Simulation summary

RPBE predicts that a single Al adatom on Rh(111) under 3% of biaxial compression (remark: the same calculation in r2SCAN+rVV10 missed its lab check on metal adatoms) has a ΔE_ads from the free atom (negative = exothermic) of -3.808 eV.

HSE06 hybrid DFT predicts that N on C's site next to a vacancy of Si in 4H-SiC (P63mc) (on the hexagonal site of C and the quasi-cubic site of Si, net spin 2 μB at charge -1 and 1 μB at charge -2) has a mass-weighted structural difference ΔQ = (Σ mi ΔR_i²)^½ between charge states -1 and -2 of 0.70 amu^½ Å and a largest shift in atomic position between the relaxed -1 and -2 charge states of 0.05 angstrom.

HSE06 on r2SCAN geometries predicts that an O atom (bonded to 1 In and 2 Ga at 1.85 to 2.09 Å) in amorphous InGaO_x (In/Ga = 1/5) (non-defective cell, melt-quench realization 6) (remark: such values missed their lab check; a learned potential made the glass) has an oxygen-17 quadrupolar coupling C_Q of 6.10 MHz.

HISS predicts that an interstitial hydrogen atom complexed with oxygen-site carbon in ordered Hf0.5Zr0.5O2 (Pc) (at an O site coordinated by 2 Hf and 1 Zr (mean distance 2.11 Å), magnetic moment 1 μB in charge state 0 and 0 μB in charge state -1, metastable configuration in charge state -1) (remark: one charge is never the lowest (negative U); the host also self-traps holes; such barriers missed their lab check, and real ones can be far lower) has a Marcus activation energy for hole capture by the defect in charge state -1 of 1.05 eV.

HSE06 on r2SCAN geometries predicts that an O atom (bonded to 3 In and 1 Ga at 1.94 to 2.38 Å) in amorphous InGaO_x (In/Ga = 3/1) (non-defective cell, melt-quench realization 5) (remark: such values missed their lab check; a learned potential made the glass) has an oxygen-17 quadrupolar coupling C_Q of -2.07 MHz.

r2SCAN+rVV10 gives the etch step CH2F2(g) → CH2F (on 1 O) + F (on 2 Ga), with the surface's O-Ga formed (CH2F2 breaking its C-F bond) on uncovered (010) surface of beta-phase Ga2O3 (1.37 nm² supercell) (remark: not checked against measurements; the surface is metastable, as it has a lower form) an activation barrier relative to the adsorbed reactants of 1.18 eV, a transition-state energy minus the sum of the isolated reactant energies of 0.30 eV and a reverse barrier height of 2.77 eV.

DD-r2SCAN + one-dimensional multiphonon theory with HSE06 coupling predicts that silicon-site titanium complexed with silicon-site carbon in beta-Si3N4 (P63/m) (M_tot = 1 μ_B at q = -1, M_tot = 0 μ_B at q = -2, metastable state at q = -1) (remark: the spin is unsure; a lower electronic state was found; depends on where the coupling is taken; such values missed their lab check badly, and real capture can be far faster) has an electron capture cross section by direct multiphonon emission at 300 K for the defect in charge state -1 of 5.4e-22 cm².

transition-state theory on r2SCAN+rVV10 with RPBE's prefactor predicts that a single In atom adsorbed at an A-type, square-microfaceted step of Co(0001) (remark: this method missed its lab check on barriers) has a jump rate per path over the step edge to the lower terrace at 25 °C of 120000 s⁻¹, a jump rate per path over the step edge to the lower terrace at 100 °C of 2.5e+06 s⁻¹, a jump rate per path over the step edge to the lower terrace at 250 °C of 8.3e+07 s⁻¹ and a jump rate per path over the step edge to the lower terrace at 400 °C of 5.8e+08 s⁻¹.

PW6B95-D3(BJ)//ωB97X-D3(BJ) gives the homogeneous gas reaction in which AlHCl2 and SiH4 swap ligands to yield AlH2Cl and SiH3Cl (remark: not checked against measurements) a ΔrH(298 K) of 70.8 kJ/mol.

HSE06 hybrid DFT gives tungsten-site cadmium in WO3 (P21/c) (μi = μi(pure element) for every species) (remark: a hybrid suits this metal reservoir poorly; not checked against measurements) a formation energy ΔEf with the Fermi level at the center of the bandgap of 10.04 eV, a stable charge state q at midgap EF of 0.00 e, a formation energy (charge +4, Fermi level at VBM) of 5.67 eV, a formation energy (charge +3, Fermi level at VBM) of 6.35 eV, a formation energy (charge +2, Fermi level at VBM) of 7.24 eV and a formation energy (charge +1, Fermi level at VBM) of 8.59 eV.

r2SCAN meta-GGA gives titanium-site lanthanum in Ti2CN (I41/amd) (atomically ordered alloy) a Bader charge on La of 1.51 e, an atomic magnetic moment of lanthanum of 0 μB, a V_rel of 18.3 Å3, a nearest La–N separation of 2.31 angstrom and a nearest La–C separation of 2.34 angstrom.

LAK on r2SCAN geometries predicts that an In atom (bonded to 5 O; 3.87 Å from the defect) at an O vacancy holding one H (charge +1; as H on metal; the missing O was bonded to 3 In; nearest metals In at 1.9 Å, In at 2.0 Å, In at 2.1 Å, In at 3.6 Å and In at 3.7 Å) in amorphous InZnO_x (In/Zn = 5/1) (remark: such values missed their lab check, which had only other elements; a learned potential made the glass; the sign means little, as η is near 1) has a ¹¹⁵In NQCC (C_Q) of 123 MHz.

ωB97M-V//ωB97X-D3(BJ) gives the gas-phase oxidative addition RhCl3 + CH3CH2I → Rh(C2H5)Cl3I (remark: this method missed its lab check on transition metals' reaction enthalpies; a ground state's spin is unsure; a species has a lower, rearranged form) a ΔrH(298 K) of -27.3 kJ/mol, a ΔrG(100 °C, 1 bar) of 33.1 kJ/mol, a ΔrG(200 °C, 1 bar) of 49.5 kJ/mol, a ΔrG(300 °C, 1 bar) of 65.7 kJ/mol and a ΔrG(400 °C, 1 bar) of 81.6 kJ/mol.

r2SCAN meta-GGA predicts that a Zn atom (bonded to 5 O and 1 H; to 5 O without the defect; 2.25 Å from the defect) at interstitial H (charge -1; as H on metal; nearest metals Zn at 1.6 Å, Zn at 2.2 Å, Zn at 2.7 Å, In at 2.8 Å and Zn at 3.0 Å) in amorphous InZnO_x (In/Zn = 2/1) (remark: not checked against measurements; a learned potential made the glass; usually not the lowest form at this charge; includes a lasting rearrangement of the glass; without the cell's charged background, about 0.2 eV higher per unit of positive charge; with the core hole its sign may differ) has an initial-state Zn 1s binding energy relative to the average for zinc in the defect-free film of -0.15 eV and a change in the atom's initial-state Zn 1s binding energy on introducing the defect of 0.06 eV.

binary-encounter-Bethe (BEB) theory on G0W0 levels//ωB97X-D3(BJ) gives gaseous BiCl3 (name: bismuth trichloride) (remark: not checked against measurements) a 12 eV total electron ionisation (EI) cross-section of 0.251 Å², a 15 eV total electron ionisation (EI) cross-section of 2.58 Å², a 20 eV total electron ionisation (EI) cross-section of 6.40 Å², a 30 eV total electron ionisation (EI) cross-section of 11.2 Å², a 50 eV total electron ionisation (EI) cross-section of 14.6 Å² and a 70 eV total electron ionisation (EI) cross-section of 14.9 Å².

r2SCAN with HSE06 band edges gives yttrium-site cobalt in YAG (Al5Y3O12) (remark: such peaks were too low in GaN; this method missed its lab check on levels) a vertical emission energy for radiative electron capture by the 0 state of 3.12 eV.